| Formula | Space group | Functional | Remark | Result |
|---|---|---|---|---|
| InAu2Sb | R-3m | PET-OMat-S (machine-learned potential) | doubtful: it relaxed to a cell whose proportions differ from the given one's by over 8% | single-crystal elastic constant C11 75.61 GPa; single-crystal elastic constant C12 53.01 GPa; single-crystal elastic constant C13 57.48 GPa; single-crystal elastic constant C33 65.00 GPa; single-crystal elastic constant C44 21.42 GPa |
| Cs2KRbO4Cl2 | Cm | DFT-HSE06 | - | atomic volume 28.6 Å³/atom |
| ZrSn2S2Se4 | C2/m | HSE06+D3(BJ) | - | calculated direct gap Eg,dir 1.251 eV; orientationally averaged effective hole mass (harmonic average) 0.369 m0 |
| TlRhF6 | R-3 | DFT-r2SCAN | - | enthalpy of formation -1.89 eV per atom |